| Compound | Symmetry | Case | Method | net unpaired spin on all hafnium atoms combined [electrons] | net unpaired spin on all oxygen atoms combined [electrons] | net unpaired spin on all tin atoms combined [electrons] | net unpaired spin on all yttrium atoms combined [electrons] |
|---|---|---|---|---|---|---|---|
| monoclinic hafnia | No. 14 | hafnium-site yttrium neighboring hafnium-site tin (Y_Hf–Sn_Hf), charge state 0, total spin 1/2, approximate point group C1 | PBEsol on HSE06 geometries | -0.02 | 1.01 | 0.00 | 0.01 |